DFT results

r²SCAN gives V_Li^{0} in TaLiNa2S4 in P-42m (32-site supercell) a total magnetic moment per cell of 0.999 μB and a maximum local spin moment of 0.137 μB.
r²SCAN gives AlGa2B2P5 in Cm a lattice parameter along the a axis of 12.00 Å, a length of lattice vector b of 3.564 Å, a c-axis lattice parameter of 8.820 Å and a β (conventional cell) of 118.9 °.
r²SCAN predicts that Co_Ni in ZnNi4U in F-43m (1 of 16 replaced) has a N(E) within ~0.4 eV of E_F of 1.169 states/eV per atom.
HISS predicts that Ga_Zn (next to 4 Al, 4 Ta and 4 Zn) in Al3Zn3Ta2 in Pmmm (1 of 12 replaced) has a N(E) within ~0.4 eV of E_F of 0.254 states/eV per atom.